Relaxed structures from a DFT study of a Ga vacancy near the interface of pseudomorphic Al0.25Ga0.75N on GaN(0001)

They can include metastable forms and reference structures, such as a clean host or a free molecule. Learned potentials proposed many of the starting structures, and made any amorphous part.

A periodic cell (Al40Ga279N320, charge +4, net moment 1 μB), relaxed in HSE06:
639
Lattice="12.7344 11.0283 0 -12.7344 11.0283 0 0 0 25.7721" pbc="T T T"
N 1.766 4.142 0.21
N 0.007 1.787 0.706
N -4.76 4.59 0.696
N -1.571 4.603 0.68
N 4.833 4.604 0.742
N -6.357 7.339 0.657
N -3.173 7.35 0.698
N -0.01 7.359 0.658
N 3.211 7.361 0.704
N 6.371 7.355 0.667
N -11.135 10.086 0.705
N -7.948 10.078 0.705
N -4.771 10.102 0.705
N -1.605 10.118 0.7
N 1.599 10.107 0.704
N 4.793 10.119 0.701
N 7.969 10.108 0.704
N 11.144 10.097 0.7
N -9.513 12.786 0.686
N -6.358 12.86 0.717
N -3.183 12.868 0.662
N 0.002 12.867 0.704
N 3.19 12.865 0.659
N 6.379 12.871 0.702
N 9.564 12.863 0.661
N -4.762 15.623 0.707
N -1.584 15.62 0.704
N 1.594 15.618 0.703
N 4.786 15.616 0.702
N -3.181 18.379 0.705
N 0.002 18.372 0.66
N 3.189 18.369 0.704
Ga -0.033 3.619 1.263
Ga 3.353 3.57 1.339
Ga -4.781 6.433 1.341
Ga -6.353 9.164 1.342
Ga 6.38 9.189 1.343
Ga -0.019 9.259 1.347
Ga -4.753 11.943 1.344
Ga 7.956 11.941 1.341
Ga -1.597 11.969 1.339
Ga 1.601 11.967 1.336
Ga 4.778 11.965 1.338
Ga -3.168 14.699 1.34
Ga 0.005 14.705 1.348
Ga 3.186 14.699 1.335
Ga -4.77 17.462 1.343
Ga -1.584 17.456 1.338
Ga 1.59 17.453 1.337
Ga 4.785 17.454 1.338
Ga 0.001 20.188 1.346
Ga -3.21 3.642 1.361
Ga 4.816 6.445 1.375
Ga -1.593 6.466 1.374
Ga 1.596 6.781 1.433
Ga -9.536 9.162 1.359
Ga -3.187 9.199 1.357
Ga 9.546 9.175 1.356
Ga 3.214 9.254 1.358
Ga -11.098 11.893 1.384
Ga -7.908 11.891 1.364
Ga 11.101 11.908 1.37
Ga -6.307 14.689 1.375
Ga 6.365 14.701 1.352
N 0.036 3.686 3.191
N 3.191 3.671 3.249
N -3.165 3.672 3.287
N -4.767 6.429 3.286
N -1.581 6.432 3.293
N 1.598 6.439 3.277
N 4.786 6.436 3.306
N -9.544 9.186 3.3
N -6.359 9.181 3.291
N -3.176 9.184 3.298
N 0.006 9.186 3.287
N 3.19 9.19 3.296
N 6.374 9.189 3.292
N 9.558 9.191 3.298
N -11.13 11.94 3.302
N -7.947 11.939 3.302
N -4.765 11.943 3.293
N -1.588 11.946 3.289
N 1.6 11.946 3.287
N 4.781 11.949 3.288
N 7.97 11.949 3.288
N 11.15 11.949 3.295
N -6.356 14.698 3.311
N -3.178 14.7 3.291
N 0.006 14.702 3.296
N 3.191 14.701 3.287
N 6.381 14.704 3.295
N -4.772 17.461 3.293
N -1.586 17.461 3.289
N 1.595 17.46 3.288
N 4.785 17.459 3.288
N 0.005 20.214 3.291
Ga 0.012 1.834 3.924
Ga -4.771 4.596 3.942
Ga -1.575 4.591 3.922
Ga 1.61 4.585 3.914
Ga 4.796 4.595 3.944
Ga -6.364 7.346 3.942
Ga -3.19 7.354 3.947
Ga -7.949 10.095 3.948
Ga -4.772 10.107 3.941
Ga -1.593 10.117 3.943
Ga 1.598 10.12 3.943
Ga 4.79 10.118 3.942
Ga 7.966 10.11 3.941
Ga 11.15 10.098 3.947
Ga -9.534 12.851 3.947
Ga -3.176 12.867 3.943
Ga 0.005 12.868 3.936
Ga 3.189 12.869 3.938
Ga 6.373 12.866 3.938
Ga -4.759 15.624 3.946
Ga -1.585 15.622 3.936
Ga 1.598 15.621 3.934
Ga 4.78 15.621 3.935
Ga -3.174 18.376 3.939
Ga 0.005 18.371 3.941
Ga 3.189 18.369 3.938
Ga -0.016 7.367 3.966
Ga 3.22 7.367 3.965
Ga 6.388 7.358 3.951
Ga -11.137 10.089 3.95
Ga -6.351 12.857 3.951
Ga 9.552 12.86 3.951
N 0.008 1.848 5.865
N -4.764 4.593 5.885
N -1.574 4.59 5.864
N 1.598 4.595 5.853
N 4.776 4.593 5.883
N -6.36 7.349 5.888
N -3.176 7.347 5.888
N 0.007 7.35 5.891
N 3.187 7.351 5.893
N 6.372 7.352 5.894
N -11.138 10.109 5.891
N -7.954 10.106 5.892
N -4.77 10.106 5.888
N -1.586 10.106 5.887
N 1.596 10.107 5.886
N 4.78 10.108 5.887
N 7.964 10.11 5.887
N 11.15 10.112 5.889
N -9.545 12.869 5.883
N -6.362 12.863 5.894
N -3.179 12.865 5.889
N 0.004 12.864 5.885
N 3.189 12.864 5.885
N 6.374 12.865 5.885
N 9.558 12.867 5.888
N -4.771 15.624 5.891
N -1.588 15.623 5.886
N 1.597 15.622 5.884
N 4.783 15.621 5.884
N -3.179 18.381 5.887
N 0.004 18.38 5.888
N 3.189 18.378 5.886
Ga -3.175 3.676 6.529
Ga 0.01 3.676 6.531
Ga 3.189 3.676 6.532
Ga -4.772 6.431 6.534
Ga -1.589 6.427 6.533
Ga 1.598 6.429 6.535
Ga 4.785 6.431 6.538
Ga -9.546 9.185 6.536
Ga -6.361 9.187 6.534
Ga -3.179 9.189 6.535
Ga 0.005 9.196 6.538
Ga 3.188 9.196 6.538
Ga 6.373 9.192 6.535
Ga 9.555 9.19 6.534
Ga -11.138 11.946 6.529
Ga -7.951 11.943 6.536
Ga -4.768 11.944 6.535
Ga -1.586 11.949 6.531
Ga 4.78 11.949 6.53
Ga 7.962 11.946 6.534
Ga 11.151 11.948 6.529
Ga 1.596 11.95 6.53
Ga -6.36 14.702 6.535
Ga -3.177 14.704 6.532
Ga 0.005 14.704 6.528
Ga 3.188 14.704 6.527
Ga 6.372 14.703 6.53
Ga -4.767 17.461 6.535
Ga -1.587 17.459 6.53
Ga 1.596 17.458 6.529
Ga 4.779 17.458 6.53
Ga 0.004 20.215 6.536
N -3.175 3.678 8.477
N 0.006 3.677 8.478
N 3.182 3.678 8.478
N -4.771 6.432 8.482
N -1.588 6.429 8.478
N 1.594 6.428 8.479
N 4.777 6.432 8.483
N -9.549 9.191 8.485
N -6.365 9.19 8.482
N -3.181 9.188 8.484
N 0.003 9.187 8.483
N 3.186 9.188 8.485
N 6.37 9.191 8.482
N 9.554 9.192 8.484
N -7.959 11.948 8.483
N -4.774 11.946 8.483
N -1.59 11.946 8.48
N 1.594 11.946 8.479
N 4.779 11.947 8.479
N 7.964 11.948 8.482
N -11.142 11.95 8.477
N 11.15 11.95 8.478
N -6.367 14.705 8.484
N -3.182 14.704 8.481
N 0.002 14.704 8.48
N 3.187 14.704 8.477
N 6.372 14.704 8.481
N -4.773 17.462 8.483
N -1.59 17.461 8.48
N 1.594 17.461 8.479
N 4.778 17.461 8.479
N 0.002 20.22 8.483
Ga 0.004 1.837 9.126
Ga -4.77 4.595 9.121
Ga -1.588 4.594 9.126
Ga 1.596 4.595 9.13
Ga 4.776 4.595 9.126
Ga -3.181 7.35 9.123
Ga -6.366 7.351 9.119
Ga 0.002 7.35 9.123
Ga 3.186 7.35 9.125
Ga 6.371 7.353 9.121
Ga -11.142 10.111 9.123
Ga -7.956 10.109 9.123
Ga -4.775 10.109 9.123
Ga -1.589 10.111 9.123
Ga 1.593 10.111 9.123
Ga 4.78 10.111 9.123
Ga 7.961 10.11 9.123
Ga 11.146 10.111 9.123
Ga -9.55 12.866 9.123
Ga -6.365 12.864 9.123
Ga -3.181 12.866 9.12
Ga 0.002 12.866 9.119
Ga 3.186 12.867 9.116
Ga 6.37 12.865 9.12
Ga 9.556 12.867 9.12
Ga -4.772 15.624 9.123
Ga -1.591 15.624 9.12
Ga 1.595 15.623 9.118
Ga 4.776 15.624 9.118
Ga -3.18 18.379 9.122
Ga 0.002 18.379 9.118
Ga 3.185 18.377 9.121
N 0 1.839 11.081
N -4.77 4.595 11.076
N -1.591 4.595 11.081
N 1.592 4.596 11.083
N 4.769 4.595 11.079
N -3.181 7.348 11.077
N 0 7.35 11.075
N 3.181 7.348 11.078
N -6.367 7.353 11.069
N 6.366 7.352 11.071
N -11.146 10.115 11.078
N -7.958 10.112 11.076
N -4.778 10.111 11.076
N -1.59 10.111 11.075
N 1.589 10.111 11.075
N 4.777 10.11 11.075
N 7.956 10.111 11.076
N 11.145 10.114 11.078
N -9.554 12.869 11.076
N -6.369 12.864 11.076
N -3.185 12.867 11.07
N -0.001 12.864 11.073
N 3.183 12.866 11.067
N 6.368 12.864 11.073
N 9.553 12.868 11.074
N -4.775 15.625 11.076
N -1.595 15.625 11.074
N 1.594 15.625 11.072
N 4.773 15.625 11.072
N -3.184 18.378 11.076
N -0.001 18.381 11.069
N 3.183 18.379 11.074
Ga -3.183 3.675 11.717
Ga 0 3.676 11.713
Ga 3.182 3.675 11.722
Ga -4.779 6.435 11.71
Ga -1.59 6.433 11.718
Ga 1.59 6.434 11.721
Ga 4.777 6.435 11.714
Ga -9.551 9.19 11.701
Ga -6.368 9.188 11.712
Ga -3.184 9.192 11.7
Ga -0.001 9.19 11.712
Ga 3.183 9.192 11.701
Ga 6.367 9.188 11.713
Ga 9.55 9.19 11.701
Ga -11.142 11.949 11.72
Ga -7.961 11.949 11.714
Ga -4.774 11.95 11.713
Ga 4.772 11.949 11.71
Ga 7.96 11.948 11.711
Ga 11.142 11.949 11.719
Ga -1.595 11.951 11.711
Ga 1.593 11.951 11.71
Ga -6.367 14.704 11.703
Ga -3.184 14.703 11.712
Ga -0.001 14.705 11.698
Ga 3.182 14.703 11.709
Ga 6.366 14.704 11.698
Ga -4.778 17.462 11.713
Ga -1.591 17.462 11.712
Ga 1.589 17.462 11.71
Ga 4.776 17.462 11.71
Ga 0 20.215 11.711
N -3.188 9.193 13.648
N 3.181 9.191 13.65
N 9.547 9.19 13.65
N -0.004 14.706 13.647
N 6.364 14.705 13.647
N -3.183 3.645 13.684
N 3.176 3.645 13.689
N -0.002 3.677 13.669
N -1.565 6.448 13.685
N 1.559 6.447 13.688
N -4.81 6.453 13.671
N 4.803 6.451 13.676
N -9.554 9.192 13.651
N -6.372 9.158 13.674
N -0.004 9.158 13.673
N 6.364 9.155 13.674
N -11.119 11.968 13.688
N -7.993 11.967 13.677
N -4.751 11.968 13.675
N -1.626 11.967 13.672
N 1.618 11.966 13.67
N 4.742 11.966 13.671
N 7.986 11.965 13.672
N 11.114 11.967 13.686
N -6.372 14.705 13.652
N -3.189 14.672 13.673
N 3.18 14.671 13.669
N -4.81 17.479 13.675
N -1.566 17.479 13.672
N 1.558 17.479 13.671
N 4.802 17.48 13.671
N -0.003 20.183 13.674
Ga -0.003 1.843 14.304
Ga -4.785 4.598 14.279
Ga -1.591 4.594 14.301
Ga 1.584 4.594 14.305
Ga 4.777 4.597 14.286
Al -6.374 7.355 14.269
Ga -3.192 7.359 14.279
Al -0.004 7.358 14.27
Ga 3.185 7.358 14.284
Al 6.365 7.353 14.274
Ga -11.145 10.104 14.284
Ga -7.964 10.11 14.286
Ga -4.779 10.112 14.283
Ga -1.598 10.114 14.281
Ga 1.59 10.113 14.281
Ga 4.772 10.111 14.283
Ga 7.957 10.108 14.283
Ga 11.138 10.103 14.282
Al -9.552 12.866 14.275
Ga -6.371 12.87 14.289
Al -3.188 12.869 14.271
Ga -0.004 12.871 14.282
Al 3.18 12.868 14.268
Ga 6.362 12.869 14.281
Al 9.545 12.865 14.27
Ga -4.78 15.623 14.287
Ga -1.594 15.623 14.284
Ga 1.586 15.623 14.282
Ga 4.771 15.623 14.28
Ga -3.187 18.38 14.284
Al -0.004 18.378 14.27
Ga 3.179 18.381 14.282
N -4.816 4.582 16.242
N -6.375 7.355 16.168
N -3.195 7.394 16.241
N -0.006 7.362 16.17
N 3.184 7.392 16.248
N 6.361 7.351 16.174
N -11.118 10.089 16.248
N -7.996 10.095 16.249
N -4.754 10.098 16.244
N -1.63 10.098 16.242
N 1.618 10.097 16.242
N 4.742 10.095 16.243
N 7.983 10.09 16.245
N 11.106 10.086 16.245
N -9.553 12.866 16.177
N -3.192 12.87 16.169
N -0.006 12.904 16.242
N 3.178 12.869 16.166
N 6.361 12.903 16.242
N 9.541 12.864 16.17
N -4.815 15.606 16.25
N -1.569 15.606 16.244
N 1.555 15.606 16.241
N 4.798 15.607 16.24
N -3.191 18.413 16.245
N -0.006 18.379 16.169
N 3.177 18.415 16.242
N -0.004 1.881 16.29
N -1.562 4.576 16.285
N 1.549 4.577 16.29
N 4.801 4.58 16.25
N -6.376 12.906 16.253
Ga -3.209 3.663 16.823
Ga 3.194 3.664 16.834
Ga -4.794 6.442 16.834
Ga 4.781 6.438 16.845
Ga -1.597 6.459 16.821
Ga 1.582 6.459 16.826
Al -9.553 9.185 16.835
Ga -6.373 9.185 16.838
Al -3.193 9.201 16.831
Ga -0.006 9.2 16.833
Al 3.18 9.201 16.832
Ga 6.36 9.182 16.84
Al 9.541 9.184 16.834
Ga -11.127 11.94 16.834
Ga -7.966 11.95 16.848
Ga 7.951 11.946 16.836
Ga 11.116 11.938 16.826
Ga -4.774 11.956 16.84
Ga -1.605 11.96 16.837
Ga 1.593 11.958 16.837
Ga 4.76 11.955 16.836
Al -6.372 14.707 16.846
Ga -3.19 14.699 16.842
Al -0.007 14.707 16.835
Ga 3.175 14.698 16.836
Al 6.354 14.705 16.831
Ga -4.788 17.464 16.843
Ga -1.591 17.463 16.839
Ga 1.579 17.463 16.837
Ga 4.775 17.465 16.836
Ga -0.006 20.203 16.837
Al -0.007 3.678 16.884
N -9.552 9.184 18.734
N -3.195 9.205 18.73
N 3.178 9.204 18.731
N 9.537 9.182 18.734
N -0.01 14.708 18.732
N 6.352 14.703 18.73
N -3.217 3.633 18.794
N 3.192 3.635 18.809
N 4.799 6.445 18.818
N -4.818 6.456 18.801
N -1.578 6.481 18.791
N 1.556 6.484 18.799
N -6.375 9.157 18.803
N -0.009 9.169 18.797
N 6.357 9.15 18.805
N 11.086 11.948 18.798
N -11.097 11.95 18.81
N -8.002 11.97 18.82
N -4.754 11.974 18.805
N -1.634 11.976 18.8
N 1.616 11.973 18.8
N 4.735 11.97 18.8
N 7.98 11.962 18.802
N -6.382 14.709 18.752
N -3.196 14.672 18.806
N 3.173 14.669 18.799
N -4.819 17.478 18.808
N -1.568 17.479 18.802
N 1.552 17.479 18.8
N 4.802 17.479 18.799
N -0.007 20.178 18.805
N -0.009 3.679 18.891
Ga -0.008 1.747 19.337
Ga -1.684 4.647 19.327
Ga 1.658 4.649 19.332
Ga -4.818 4.598 19.389
Ga 4.782 4.592 19.424
Al -6.382 7.356 19.394
Ga -3.212 7.387 19.388
Al -0.015 7.381 19.379
Ga 3.195 7.388 19.39
Al 6.363 7.353 19.403
Ga -11.135 10.077 19.395
Ga -7.971 10.103 19.398
Ga -4.782 10.117 19.395
Ga -1.609 10.123 19.392
Ga 1.592 10.12 19.394
Ga 4.766 10.116 19.396
Ga 7.954 10.101 19.395
Ga 11.12 10.078 19.394
Al -9.55 12.867 19.416
Ga -6.371 12.876 19.405
Al -3.192 12.873 19.398
Ga -0.008 12.88 19.396
Al 3.175 12.871 19.396
Ga 6.355 12.874 19.393
Al 9.529 12.858 19.39
Ga -4.788 15.621 19.407
Ga -1.594 15.619 19.398
Ga 1.575 15.618 19.396
Ga 4.765 15.62 19.394
Ga -3.193 18.378 19.398
Al -0.008 18.37 19.396
Ga 3.177 18.378 19.395
Al -0.02 3.682 21.288
N -1.6 4.6 21.345
N 6.353 7.348 21.302
N -6.377 7.355 21.291
N -0.022 7.369 21.276
N -9.572 12.89 21.337
N -3.197 12.872 21.293
N 3.178 12.868 21.291
N 9.547 12.867 21.292
N -0.008 18.375 21.292
N -0.006 1.851 21.356
N -4.819 4.58 21.36
N 1.555 4.611 21.357
N 4.751 4.565 21.424
N -3.199 7.401 21.359
N 3.181 7.401 21.357
N -11.116 10.082 21.366
N -8.002 10.096 21.365
N -4.757 10.1 21.36
N -1.636 10.102 21.358
N 1.616 10.096 21.362
N 4.739 10.096 21.362
N 7.984 10.089 21.362
N 11.103 10.085 21.364
N -6.382 12.909 21.373
N -0.008 12.907 21.36
N 6.364 12.904 21.359
N -4.836 15.603 21.375
N -1.574 15.603 21.363
N 1.55 15.604 21.36
N 4.799 15.604 21.358
N -3.195 18.412 21.363
N 3.177 18.412 21.359
Ga -3.212 3.663 21.928
Ga -4.799 6.444 21.948
Ga -1.601 6.468 21.922
Ga 1.57 6.475 21.904
Ga -0.013 9.211 21.948
Ga -11.135 11.926 21.942
Ga 11.114 11.937 21.934
Ga 3.116 3.68 21.995
Ga 4.772 6.446 21.965
Al -9.549 9.176 21.956
Ga -6.372 9.184 21.955
Al -3.196 9.21 21.95
Al 3.179 9.208 21.956
Ga 6.358 9.183 21.958
Al 9.536 9.179 21.955
Ga -7.963 11.948 21.96
Ga 7.949 11.944 21.956
Ga -4.775 11.959 21.961
Ga -1.608 11.967 21.955
Ga 1.591 11.963 21.957
Ga 4.76 11.958 21.955
Al -6.389 14.702 21.979
Ga -3.197 14.699 21.961
Al -0.01 14.707 21.961
Ga 3.172 14.697 21.957
Al 6.35 14.702 21.951
Ga -4.792 17.462 21.963
Ga -1.594 17.459 21.96
Ga 1.578 17.458 21.958
Ga 4.774 17.461 21.956
Ga -0.009 20.193 21.953
N 1.55 6.731 23.837
N -3.184 3.63 23.904
N -4.81 6.452 23.916
N -1.567 6.478 23.901
N 4.8 6.451 23.938
N -6.363 9.147 23.918
N -9.535 9.169 23.855
N -3.192 9.214 23.851
N -0.018 9.182 23.918
N 3.186 9.214 23.859
N 6.363 9.152 23.922
N 9.534 9.179 23.854
N -11.094 11.925 23.917
N -7.994 11.964 23.924
N -4.751 11.976 23.924
N -1.635 11.985 23.917
N 1.622 11.975 23.92
N 4.743 11.975 23.918
N 8.001 11.97 23.919
N 11.106 11.963 23.907
N -6.415 14.703 23.88
N -3.202 14.669 23.921
N -0.008 14.707 23.857
N 3.178 14.665 23.918
N 6.357 14.697 23.85
N -4.822 17.477 23.925
N -1.567 17.477 23.921
N 1.556 17.477 23.919
N 4.813 17.472 23.917
N -0.007 20.167 23.92
N 3.026 3.659 24.119
Ga -4.847 4.601 24.524
Al -6.379 7.351 24.532
Ga -3.24 7.421 24.524
Al -0.054 7.418 24.542
Ga 3.231 7.404 24.53
Al 6.378 7.362 24.541
Ga -11.118 10.008 24.533
Ga 11.11 10.034 24.529
Ga -7.952 10.082 24.528
Ga -4.785 10.123 24.526
Ga -1.614 10.145 24.519
Ga 1.593 10.13 24.518
Ga 4.783 10.128 24.52
Ga 7.956 10.105 24.525
Ga -6.364 12.868 24.541
Al -3.19 12.877 24.535
Ga -0.004 12.881 24.523
Al 3.181 12.872 24.531
Ga 6.364 12.868 24.523
Al 9.541 12.855 24.544
Ga -4.784 15.621 24.529
Ga -1.595 15.617 24.524
Ga 1.581 15.616 24.523
Ga 4.763 15.616 24.523
Ga -3.191 18.366 24.526
Al -0.005 18.355 24.535
Ga 3.187 18.356 24.525
Ga 0.012 1.454 24.633
Ga 4.813 4.637 24.596
Ga -1.911 4.793 24.616
Al -9.535 12.748 24.591
N 1.809 3.964 24.738
